First-principles data

With RPBE//rev-vdW-DF2, we obtain for the reaction cyclo[CCHCHCHCHCH]* → cyclo[CCCHCHCHCH]* + H* on Mo/N-terminated β-Mo2N(001) (remark: not checked against measurements) a reaction energy relative to isolated adsorbed species, without coadsorbate interactions of -0.06 eV.
Calculations on tetragonal BaCu2Sb2 (P4/nmm) (r2SCAN-relaxed structure) with LAK + Boltzmann transport with a constant mean free path (remark: not checked against measurements) yield a three-axis average of the transverse orbital MR at a field-mean free path product of 100 T nm of 3.3 %, a three-axis average of the transverse orbital MR at a field-mean free path product of 1000 T nm of 85 %, an orbital magnetoresistance with field parallel to current (average of three axes, B times mean free path = 100 T nm) of 0.64 % and an orbital magnetoresistance with field parallel to current (average of three axes, B times mean free path = 1000 T nm) of 9.0 %.
Calculations on S_{O} in tetragonal PbTiO3 (P4mm) (lattice site of multiplicity 1 and Wyckoff letter b, bonded to 1 Ti, bond lengths averaging 1.76 Å) with DD-RSH-CAM yield a nearest-neighbour S–O distance, charge state +6 of 1.50 Å, an off-center distance of the S dopant, charge state +6 of 2.08 Å, a nearest-neighbour S–Ti distance, charge state 0 of 2.28 Å and an off-center distance of the S dopant, charge state 0 of 0.05 Å.
With dielectric-dependent range-separated hybrid r2SCAN, we obtain for B-site Ti substitutional in a freestanding hexagonal BN sheet a lowest-energy charge state for a mid-gap Fermi level of 0.00 e, an upper limit of the stable charge-state range of 1 e and a lower limit of the stable charge-state range of -1 e.
Calculations on interstitial C in Cu (Fm-3m) (most stable site, C next to 6 Cu, C taken from diamond) with r2SCAN (remark: this method missed its lab check on heats of solution) yield a solution energy without ZPE correction of 2.59 eV.
With r2SCAN+rVV10, we obtain for wz-Al0.75Sc0.25N with a cation-site La concentration of 16.7% (stress-free, Al28Sc12La8N48 SQS supercell, one configuration) a longitudinal acoustic velocity along c (open circuit) of 7.63 km s⁻¹.
With binary-encounter-Bethe (BEB) theory on Hartree-Fock orbitals with an ωB97M-V threshold, we obtain for gaseous Mo(NtBu)(NMe2)2 (name: (tert-butylimido)bis(dimethylamido)molybdenum) (remark: not checked against measurements; Hartree-Fock's electronic state may differ from DFT's; a ground state's spin is unsure) a 50 eV total electron ionisation (EI) cross-section of 32.0 Å², a 70 eV total electron ionisation (EI) cross-section of 33.9 Å², a 100 eV total electron ionisation (EI) cross-section of 33.0 Å², a 200 eV total electron ionisation (EI) cross-section of 26.2 Å², a 500 eV total electron ionisation (EI) cross-section of 15.4 Å² and a 1000 eV total electron ionisation (EI) cross-section of 9.35 Å².
Calculations on the reaction Si(nPr)(OMe)3 → Si(nPr)(OMe)2* + OMe* (Si(nPr)(OMe)3 = trimethoxy(propyl)silane) on amorphous MoO3 with 4.1 OH per nm² (a model of molybdenum's native oxide) (1.46 nm² cell, gas at 10 Pa) with transition-state theory on ωB97M-V//r2SCAN+rVV10 (remark: r2SCAN+rVV10 missed its lab check on sticking probabilities; from a constrained structure, not a true saddle; one patch of a glass that a learned potential made; the product can fall back, so it assumes a further step that takes 1 s; with estimated vibrations) yield a log10(net TOF / s⁻¹) at 150 °C, without competing reactions of -2.6, a log10(net TOF / s⁻¹) at 250 °C, without competing reactions of -5.0, a log10(net TOF / s⁻¹) at 350 °C, without competing reactions of -6.8 and a log10(net TOF / s⁻¹) at 450 °C, without competing reactions of -8.1.
With HSE06 + Boltzmann transport with a constant mean free path, we obtain for orthorhombic YAu (Cmcm) (structure optimized with r2SCAN, axes chosen so that b > c > a) (remark: not checked against measurements) a three-axis average of the transverse orbital MR at a field-mean free path product of 100 T nm of 1.5 %, a three-axis average of the transverse orbital MR at a field-mean free path product of 1000 T nm of 43 %, an orbital magnetoresistance with field parallel to current (average of three axes, B times mean free path = 100 T nm) of 0.79 % and an orbital magnetoresistance with field parallel to current (average of three axes, B times mean free path = 1000 T nm) of 19 %.
With rev-vdW-DF2, we obtain for I-covered NbSi2(10-12) surface with Si termination (atomic I adlayer) (slab area 1.53 × 10⁻¹⁴ cm² per cell) a WF at 0.7 per nm² of 4.82 eV, a mean atoms-in-molecules (Bader) net charge per adsorbate at 0.7 per square nanometre of -0.40 e, a WF at 2.6 per nm² of 4.55 eV, a mean atoms-in-molecules (Bader) net charge per adsorbate at 2.6 per square nanometre of -0.40 e, a WF at 3.9 per nm² of 4.66 eV and a mean atoms-in-molecules (Bader) net charge per adsorbate at 3.9 per square nanometre of -0.40 e.
With r2SCAN on r2SCAN+rVV10 geometries, we obtain for a surface Ru atom (bonded to 6 Al and 4 Ru, and to F of the adsorbate; level with the adsorbate-free surface's top heavy atom) beside reacted HF (split into F (on Al and Ru) and H (on Ru)) on pristine RuAl(110) (surface concentration Γ = 1.00 nm⁻²) (remark: other products may be lower) an initial-state Bader charge of Ru (no core hole) of -1.48 e and a QTAIM charge of Ru in the presence of the core hole, including the hole's charge of -1.35 e.
Calculations on gaseous ZrF4(NMe3)⁺ (doublet, in loosely held pieces, cation of: tetrafluoro(trimethylamine)zirconium) with ωB97X-D3(BJ) yield a zero-point vibrational energy (ZPVE) of 3.494 eV.
Calculations on the reaction Si-N + HF → Si-F + H-N of one molecule with one Si-N bond in hydrogenated amorphous silicon carbonitride (a-SiCN:H, 39 at.% H, Si36N22C28H54 cell) (at the bond with the lowest TS energy found) with r2SCAN on r2SCAN+rVV10 geometries (remark: barely checked against measurements; the glass is a bond-switching model; probably about 0.2 eV too low, to judge by coupled cluster on molecules; the molecule may have easier ways to react) yield an activation energy relative to the molecule's lowest-energy state next to the bond of 0.42 eV.
Calculations on the gas-phase oxidative addition Mo(CO)5 + SiH2Cl2 → Mo(SiH2Cl)Cl(CO)5 with ωB97X-D3(BJ) yield an entropy of reaction at 298 K and 1 bar of -163.1 J/(mol K) and a zero-point vibrational energy contribution to the heat of reaction of 3.5 kJ/mol.
Calculations on a Cl atom (in Cl2Si; bonded to Si, and to Ir of the surface) of reacted Si2Cl6 (split into Cl2Si (on Ir), Cl3Si (on Ir) and Cl (on Ir)) on pristine Ir(111) (surface concentration Γ = 0.98 nm⁻²) with r2SCAN+rVV10 (remark: other products may be lower) yield a bonded Cl–Si distance of 2.16 Å, a Cl–Ir(surf) bond length of 2.57 Å and a height above the topmost non-hydrogen atom of the adsorbate-free surface of 2.6 Å.
With r2SCAN, we obtain for an In atom (bonded to 5 O; 3.33 Å from the defect) at interstitial H (charge -1; as H on metal; nearest metals Zn at 1.7 Å, Zn at 1.7 Å, Zn at 1.8 Å, Zn at 2.8 Å and In at 3.2 Å) in amorphous indium zinc oxide with an atomic In:Zn ratio of 1:2 (remark: not checked against measurements; a learned potential made the glass; it may ionize in a larger cell; usually not the lowest form at this charge; without the cell's charged background, about 0.2 eV higher per unit of positive charge; with the core hole its sign may differ) an initial-state indium 1s core-electron binding energy minus its mean value in the film without defects of -0.48 eV and an In 1s BE shift (initial state only, same atom, defective minus pristine) of -0.18 eV.
Calculations on the reaction Ru(dmbd)(CO)2* + H2 → Ru(dmbd)(CO)2(H2) (which leaves the surface) on amorphous Si3N4 with 4.3 NH2 and 4.3 NH per nm², carrying the product of Ru(dmbd)(CO)3 → Ru(dmbd)(CO)2* + CO (1.16 nm² of surface per supercell) with HSE06-D3(BJ)//r2SCAN+rVV10 (remark: not checked against measurements; its edge-sharing tetrahedra may be unusually reactive; one patch of a glass that a learned potential made; the slab has a lower form) yield an activation barrier relative to the adsorbed state of 1.09 eV, an apparent activation energy relative to the separated reactants of 1.00 eV, a ΔE_rxn (separated reactants → adsorbed products) of 0.29 eV, a ΔE_rxn (separated reactants → separated products) of 1.04 eV and a by-product desorption energy of 0.75 eV.
Calculations on an isolated S⁰–Cu⁰ atom pair (lowest unrestricted SCF solution located) with scalar-relativistic r2SCAN yield a S² expectation value at an internuclear distance of 0.2 Å of 0.75, a S² expectation value at an internuclear distance of 0.25 Å of 0.75, a S² expectation value at an internuclear distance of 0.3 Å of 3.76, a S² expectation value at an internuclear distance of 0.35 Å of 0.76, a S² expectation value at an internuclear distance of 0.4 Å of 0.76 and a S² expectation value at an internuclear distance of 0.45 Å of 0.76.
With r2SCAN+rVV10, we obtain for a Si atom (bonded to 2 H and 2 I, and to O of the surface) of intact adsorbed SiH2I2 on clean α-Al2O3(0001) (surface concentration Γ = 0.73 nm⁻²) (remark: at best metastable, as a reacted form is lower) a shortest Si-H bond distance of 1.54 Å, a largest bonded Si–H distance of 1.64 Å, a shortest Si-I bond distance of 2.48 Å, a largest bonded Si–I distance of 2.62 Å, a Si–O(surf) bond length of 1.69 Å and a height above the topmost non-hydrogen atom of the adsorbate-free surface of 1.8 Å.
With PBEsol, we obtain for hexagonal LaPd2Al3 (P6/mmm) (r2SCAN-relaxed structure) an areal ballistic conductance for transport normal to the (0001) plane of 0.480 ×10¹⁵ S/m², an areal ballistic conductance for transport normal to the (10-10) plane of 0.651 ×10¹⁵ S/m², an areal ballistic conductance for transport normal to the (11-20) plane of 0.664 ×10¹⁵ S/m² and an areal ballistic conductance for transport normal to the (10-11) plane of 0.629 ×10¹⁵ S/m².
With PBE0-D3(BJ)/SMD//B3LYP-D4, we obtain for Ge-Ge bond cleavage by F⁻ in the germanium cluster model GeHF2-GeH3 in water (plus 3 explicit H2O, etchant conc. 1 M, proceeding associatively) (remark: this method missed its lab check; no saddle was found, so a constrained structure stands in for it; in ωB97M-V/SMD it lies below a neighboring minimum, so is no barrier from that side) a relative Gibbs energy of TS1 (Ge-F formation, 25 °C, separated reactants taken as zero) of 34.7 kJ/mol.
With r2SCAN ΔSCF, we obtain for a Ga atom (with a share of the trapped electrons; neighbours O at 1.88, 1.88 and 1.94 Å; nearest metal Ga at 2.46 Å; 1.31 Å from the defect) at an O vacancy holding one H (charge -1; as H on metal; the missing O was bonded to 3 Ga; nearest metals Ga at 1.3 Å, Ga at 1.8 Å, Ga at 2.5 Å, Ga at 3.0 Å and Ga at 3.1 Å) in non-crystalline Ga2O3 (remark: not checked against measurements; a learned potential made the glass; metals trap two of the electrons, and in HSE06 such forms are almost never as stable as charge +1; without the cell's charged background, about 0.2 eV higher per unit of positive charge) a Ga 2p binding energy relative to the average for gallium in the defect-free film of -0.12 eV.
With r2SCAN, we obtain for an In atom (neighbours O at 2.05, 2.13, 2.14, 2.18 and 2.19 Å; nearest metal Ga at 3.05 Å; 3.72 Å from the defect) at interstitial H (charge +1; as a hydroxyl; nearest metals Zn at 2.4 Å, Zn at 2.4 Å, In at 2.5 Å, Zn at 2.8 Å and In at 2.9 Å) in amorphous InGaZnO_x (In/Ga/Zn molar ratio 5/1/6) (remark: not checked against measurements; a learned potential made the glass; without the cell's charged background, about 0.2 eV higher per unit of positive charge; with the core hole its sign may differ) an initial-state indium 1s core-electron binding energy minus its mean value in the film without defects of 0.07 eV and an In 1s BE shift (initial state only, same atom, defective minus pristine) of 0.18 eV.
Calculations on aqueous Si–N cleavage of the Si(NH2)2F-NHSiH3 cluster model of SiN_x with water as the reactant and NH3 as the promoter (plus 3 explicit H2O, etchant conc. 1 M, proceeding associatively) with ωB97M-V/C-PCM//B3LYP-D4 (remark: this method missed its lab check; the change with temperature is unreliable; probably overstates the barrier, as another protonated group would leave first; another path, with a much lower barrier, may be taken instead; ωB97M-V's Si-N barriers are far below those from measured etch rates) yield a log10 k (Eyring, per bond, k in s⁻¹, 80 °C, 1 M etchant) of 2.7.
Calculations on an In atom (bonded to 5 O; 3.78 Å from the defect) at an O vacancy holding one H (charge -1; as H on metal; the missing O was bonded to 1 In and 2 Ga; nearest metals In at 1.6 Å, Ga at 1.7 Å, Ga at 2.0 Å, Zn at 3.4 Å and In at 3.8 Å) in amorphous InGaZnO_x (In/Ga/Zn molar ratio 1/2/1) with r2SCAN (remark: not checked against measurements; a learned potential made the glass; metals trap two of the electrons, and in HSE06 such forms are almost never as stable as charge +1; without the cell's charged background, about 0.2 eV higher per unit of positive charge; with the core hole its sign may differ) yield an initial-state indium 1s core-electron binding energy minus its mean value in the film without defects of -0.08 eV and an In 1s BE shift (initial state only, same atom, defective minus pristine) of -0.20 eV.
With r2SCAN+rVV10, we obtain for a surface Ga atom (bonded to 4 As; 1.6 Å below the surface's top heavy atom; one of 8 alike) of GaAs(100)-(2×2), ending in As dimers with one H each a shortest Ga-As bond distance of 2.43 Å and a largest bonded Ga–As distance of 2.51 Å.
Calculations on the intermediate in the aqueous cleavage of the Ge-O bond of GeH(GeH3)2-OH (a cluster model of germanium) by HCl (3 further explicit waters, etchant at 1 mol/L, its parts already together, associative path; at this point: adduct) with B3LYP-D4/C-PCM yield a Ge(central)–O(leaving) bond length of 2.496 Å, a Ge–Cl bond distance (new bond) of 2.393 Å and an angle of the new bond relative to the bond to the leaving group of 178 deg.
Calculations on an O atom (bonded to 3 In; to 4 In without the defect; 3.02 Å from the defect) at an O vacancy holding two H (charge +2; as one H on metal and a hydroxyl; the missing O was bonded to 1 In, 1 Ga and 1 Zn; nearest metals Ga at 1.8 Å, Zn at 2.1 Å, In at 2.1 Å, Ga at 3.0 Å and Zn at 3.6 Å) in amorphous InGaZnO_x (In/Ga/Zn molar ratio 2/1/1) with r2SCAN (remark: not checked against measurements; a learned potential made the glass; includes a lasting rearrangement of the glass; without the cell's charged background, about 0.2 eV higher per unit of positive charge; with the core hole its sign may differ) yield an initial-state oxygen 1s core-electron binding energy minus its mean value in the film without defects of -0.10 eV and an O 1s BE shift (initial state only, same atom, defective minus pristine) of -0.09 eV.
Calculations on oxygen vacancy near the interface of silicon (001) with SiO2 (a-SiO2, 3.1 Å from interface 2, 2-Si-bonded site, EF at Si VBM, chemical potential from the O2 molecule) with r2SCAN (remark: one site in one model; the defect moves or rebonds away from this site; not checked against measurements) yield a defect formation energy in charge state -1 of 8.09 eV.
With r2SCAN, we obtain for P-4m2 Si3Ge with 2.5×10²⁰ Al atoms/cm³ occupying 2.08% of the Ge positions (periodically doped ordered alloy, neutral impurities, r2SCAN cell parameters from before doping, excluding SOC) (remark: the same calculation in HSE06 missed its lab check) a calculated Δ(EC − EV) on doping for the host-like band edges of -0.027 eV.
With HSE06-D3(BJ)//r2SCAN+rVV10, we obtain for the reaction O-H* + MoOF4 → O-MoOF3* + HF at a full inhibitor layer of bis(dimethylamino)dimethylsilane (bound by SiMe2(NMe2)2 + H* → SiC4H12N* + C2H7N; 2.1 per nm²), less one molecule per cell, on amorphous SiO2 with 4.1 OH per nm² (1.45 nm² cell) (remark: not checked against measurements; one patch of a glass that a learned potential made; the reference layer relaxed to a lower form; the slab has a lower form) an apparent activation energy relative to the separated reactants of 0.05 eV, an inhibitor-induced shift in transition-state energy (inhibited minus uninhibited surface, each at its best site) of 0.56 eV, a ΔE_rxn (separated reactants → adsorbed products) of -0.28 eV and a ΔE_rxn (separated reactants → separated products) of 0.15 eV.
With PBEsol, we obtain for the Σ9 (771)/(-5-57)[1-10] asymmetric tilt grain boundary in diamond-cubic Si (remark: from thin grains and few k-points, so it can be tenths of an eV off; the two grains' band edges are offset, which narrows the gap; a lower structure may exist; may depend on the cell's size) a highest occupied eigenvalue relative to the bulk VBM of -0.08 eV and a lowest unoccupied level relative to the bulk conduction band minimum of 0.05 eV.